reaction Hf(CH3)(Cp)* → Hf(Cp)* + CH3* on Hf/N-terminated HfN(100) / RPBE//rev-vdW-DF2 / activation energy (Ea) relative to the adsorbed reactant state: 0.94 eV
adsorbed cyclo-CH(O)CH2CH2CHCHCH2CH2CH on the (100) surface of iridium / rev-vdW-DF2 (remark: this method missed its lab check; some starts fell apart, so it may be short-lived) / ΔEf (vs. H2O(g), CH4(g), H2(g)): 6.19 eV
monoclinic ZrO2 [P21/c], C on O's site next to Ge on Zr's site, charge +1, spin 1/2, on the O site with 4 Zr at a mean 2.21 Å, about C1 symmetry, nucleus: O with 3 Zr at 2.01 to 2.16 Å, 3.11 Å from the atom with the most spin / DFT-HSE06 (remark: this charge is never the stable one) / ¹⁷O principal hyperfine coupling constant (smallest in magnitude): -1.37 MHz / oxygen-17 hyperfine interaction tensor eigenvalue with the middle absolute value: -1.47 MHz / largest-magnitude principal value of the ¹⁷O hyperfine tensor: -8.16 MHz / core contribution to the ¹⁷O Fermi contact term: 1.65 MHz
SiCl3N(CH3)2 adsorbed on Si/Ti-terminated Ti5Si3(0001) / RPBE//rev-vdW-DF2 (remark: the same calculation in rev-vdW-DF2 missed its lab check; the program warned about an electronic state; some starts fell apart, so it may be short-lived) / adsorption energy, with more negative values meaning stronger binding: 0.44 eV / formation energy relative to CH4(g), NH3(g), SiH4(g), HCl(g) and H2(g): 0.25 eV